First-principles data

formula, symmetry, method, density of states within about 0.2 eV of the Fermi level [states/eV per atom], mean Fermi velocity [10⁵ m/s]
LuAu2In, "Fm-3m, cubic", DFT (PBEsol), 0.408, 9.030